DFT results

α-cristobalite SiO2(101) with 4.9 single silanols per nm², reaction O-Co(C5H5)* + H2S → O-Co(SH)* + CpH (co-reactant's ligand exchange; following O-H* + CoCp2 → O-Co(C5H5)* + CpH; the grafted Co is bonded to one O and one OH of the surface), 1.63 nm² cell; ωB97M-V//r2SCAN+rVV10 (remark: not checked against measurements; the reference surface isn't in its lowest form); desorption energy of the gaseous product 0.30 eV